Computed values

formula	space group	case	method	remark	result
NiCo2Ge2	P-6m2	-	r2SCAN+rVV10	not the ground state	formation energy -0.07 eV/atom
La2Sc2Ge2N	I4/mmm	(100) surface, 4.4 Å film	PBEsol	-	surface energy 1.32 J/m2
rhombohedral Sc₄RuCu₂Zn intermetallic	R3̄m	-	r²SCAN	-	density of states within about 0.4 eV of the Fermi level 0.631 states/eV per atom
rhombohedral Mo₃S₃Br	R3̄	neutral Mo_Br center, 28-atom supercell, elemental reference states	PET-OMat-S (machine-learned potential)	-	formation energy 5.11 eV
orthorhombic VIrRh₄ intermetallic	Cmmm	-	MACE-MPA-0 (machine-learned potential)	-	bulk modulus 281 GPa
trigonal Ba₃FeSn₂O₉ (barium iron tin oxide)	P3̄m1	Y_Ba center (site 2 of 2), 1-in-9 replacement	HSE06	-	net spin moment of the cell 13 μB; largest spin moment on one atom 4.110 μB
chalcopyrite AlAgTe₂	-	Ti_Al center, with 10% titanium	PBEsol	-	net spin moment of the cell 1 μB; largest spin moment on one atom 0.857 μB
hexagonal MgAu₂Ga intermetallic	P6₃/mmc	(101̄0) face, 11.4 Å thick	PBEsol	-	surface energy 1.37 J/m2
monoclinic InLiP₂O₇	P2₁	Mg_Li center, 1-in-6 replacement	HSE06	-	lattice constant a 4.960 Å; lattice constant b 7.078 Å; lattice constant c 8.641 Å; mean distance from the doped site to its 4 nearest neighbours 2.025 Å; change in volume per atom 1.891 %
Cu4Hg2Si2Te3S5	Pm	-	HSE06	-	density 5.762 g/cm³; mean distance to the nearest neighbour 2.324 Å; lattice constant a 6.680 Å; lattice constant b 8.017 Å; lattice constant c 6.752 Å; β of the conventional cell 90.25 °
tetragonal HfGa₂Al₃ intermetallic	P4̄m2	-	r2SCAN+D3(BJ)-ATM	-	volume 17.5 Å³/atom
SrPdGa2	R-3m	-	PET-MAD-S 1.6 (machine-learned potential)	-	elastic constant C44 23.79 GPa; Poisson's ratio (Hill average) 0.340; longitudinal speed of sound in a polycrystal 3.820 km/s; transverse speed of sound in a polycrystal 1.883 km/s; elastic Debye temperature 223.0 K
Ba8Pd3P	R-3m	S substituting for P, 1 in 4	r²SCAN	-	substitution energy -1.72 eV
Zr	Fm-3m	Ti substituting for Zr, 1 in 27	PET-OMat-S (machine-learned potential)	-	substitution energy 0.23 eV
monoclinic Ti₂HgCl₄ (titanium mercury chloride)	C2/m	Br_Cl center (site 2 of 2), with 6.25% bromine	r2SCAN+D3(BJ)	doubtful: the cells may differ in a second way, such as a distortion that only some of them made, so their differences needn't come from the stated change	calculated widest gap near the Fermi level 0.318 eV; calculated gap between filled and empty levels 0.318 eV
tetragonal V₂MoSi (vanadium molybdenum silicide)	P4₂/mmc	-	r²SCAN	-	calculated band gap 0.00 eV